Simulation summary

In2GaTe3 (space group P-3m1), +1% biaxial strain in the (0001) plane by PBEsol → ab-plane electron-phonon resistivity at 300 K 24.13 μΩ·cm, e-ph resistivity at 300 K (I ∥ c) 24.64 μΩ·cm, dimensionless electron–phonon coupling λ$_{el}$-ph 0.637, mean free path l$_{e}$ of conduction electrons at 300 K 5.948 nm
Al$_{2}$PtV (space group P4/mmm, No. 123) by r2SCAN → ab-plane electron-phonon resistivity at 300 K 13.45 μΩ·cm, e-ph resistivity at 300 K (I ∥ c) 18.25 μΩ·cm, dimensionless electron–phonon coupling λ$_{el}$-ph 0.245, mean free path l$_{e}$ of conduction electrons at 300 K 8.587 nm
AgSrBa (space group I4mm, No. 107) by r2SCAN → ab-plane electron-phonon resistivity at 300 K 41.07 μΩ·cm, e-ph resistivity at 300 K (I ∥ c) 37.81 μΩ·cm, dimensionless electron–phonon coupling λ$_{el}$-ph 0.427, mean free path l$_{e}$ of conduction electrons at 300 K 5.768 nm
Al$_{2}$CuRu (space group R3m, No. 160) by r2SCAN → ab-plane electron-phonon resistivity at 300 K 31.02 μΩ·cm, e-ph resistivity at 300 K (I ∥ c) 15.51 μΩ·cm, dimensionless electron–phonon coupling λ$_{el}$-ph 0.642, mean free path l$_{e}$ of conduction electrons at 300 K 4.702 nm
CuBaSi (space group P$\bar{6}$m2, No. 187) by PBEsol → ab-plane electron-phonon resistivity at 300 K 25.54 μΩ·cm, e-ph resistivity at 300 K (I ∥ c) 264.4 μΩ·cm, dimensionless electron–phonon coupling λ$_{el}$-ph 0.533, mean free path l$_{e}$ of conduction electrons at 300 K 5.016 nm
WAg2Cu (space group P4/mmm) by PBEsol (remark: doubtful) → ab-plane electron-phonon resistivity at 300 K 13.35 μΩ·cm, e-ph resistivity at 300 K (I ∥ c) 27.00 μΩ·cm, dimensionless electron–phonon coupling λ$_{el}$-ph 0.490, mean free path l$_{e}$ of conduction electrons at 300 K 8.141 nm
AlAuTa$_{2}$ (space group P4/mmm, No. 123) by PBEsol (remark: doubtful) → ab-plane electron-phonon resistivity at 300 K 14.55 μΩ·cm
LaCa (space group P4/nmm, No. 129) by PBEsol → ab-plane electron-phonon resistivity at 300 K 46.70 μΩ·cm, e-ph resistivity at 300 K (I ∥ c) 88.73 μΩ·cm, dimensionless electron–phonon coupling λ$_{el}$-ph 0.616, mean free path l$_{e}$ of conduction electrons at 300 K 3.183 nm
Nb2PtAu (space group P4/mmm), on the lattice of Nb2PtNi by r2SCAN → ab-plane electron-phonon resistivity at 300 K 8.619 μΩ·cm, e-ph resistivity at 300 K (I ∥ c) 10.93 μΩ·cm, dimensionless electron–phonon coupling λ$_{el}$-ph 0.351, mean free path l$_{e}$ of conduction electrons at 300 K 10.00 nm
Mo$_{3}$Nb$_{2}$Ta (space group P4/mmm, No. 123) by r2SCAN → ab-plane electron-phonon resistivity at 300 K 4.616 μΩ·cm, e-ph resistivity at 300 K (I ∥ c) 5.658 μΩ·cm, dimensionless electron–phonon coupling λ$_{el}$-ph 0.281, mean free path l$_{e}$ of conduction electrons at 300 K 14.97 nm
AuV$_{2}$C (space group R3m, No. 160) by r2SCAN → ab-plane electron-phonon resistivity at 300 K 25.45 μΩ·cm, e-ph resistivity at 300 K (I ∥ c) 31.95 μΩ·cm, dimensionless electron–phonon coupling λ$_{el}$-ph 0.385, mean free path l$_{e}$ of conduction electrons at 300 K 4.974 nm
Ni$_{3}$La$_{2}$P$_{4}$ (space group P$\bar{4}$m2, No. 115) by r2SCAN → ab-plane electron-phonon resistivity at 300 K 42.27 μΩ·cm, e-ph resistivity at 300 K (I ∥ c) 65.11 μΩ·cm, dimensionless electron–phonon coupling λ$_{el}$-ph 0.458, mean free path l$_{e}$ of conduction electrons at 300 K 5.339 nm
PdNbGe (space group P6$_{3}$mc, No. 186) by PBEsol (remark: doubtful) → ab-plane electron-phonon resistivity at 300 K 177.2 μΩ·cm, e-ph resistivity at 300 K (I ∥ c) 93.41 μΩ·cm, dimensionless electron–phonon coupling λ$_{el}$-ph 0.911, mean free path l$_{e}$ of conduction electrons at 300 K 1.454 nm
InHf$_{4}$MgN$_{2}$ (space group P$\bar{6}$m2, No. 187), fixed MgTi$_{4}$InN$_{2}$ cell by r2SCAN → ab-plane electron-phonon resistivity at 300 K 31.95 μΩ·cm, e-ph resistivity at 300 K (I ∥ c) 52.73 μΩ·cm, dimensionless electron–phonon coupling λ$_{el}$-ph 0.443, mean free path l$_{e}$ of conduction electrons at 300 K 6.785 nm
TiNbGe (space group I4/mmm, No. 139) by r2SCAN → ab-plane electron-phonon resistivity at 300 K 19.86 μΩ·cm, e-ph resistivity at 300 K (I ∥ c) 56.53 μΩ·cm, dimensionless electron–phonon coupling λ$_{el}$-ph 0.317, mean free path l$_{e}$ of conduction electrons at 300 K 6.109 nm
NbTiC$_{2}$ (space group R$\bar{3}$m, No. 166) by PBEsol → ab-plane electron-phonon resistivity at 300 K 16.74 μΩ·cm, e-ph resistivity at 300 K (I ∥ c) 15.92 μΩ·cm, dimensionless electron–phonon coupling λ$_{el}$-ph 0.506, mean free path l$_{e}$ of conduction electrons at 300 K 6.356 nm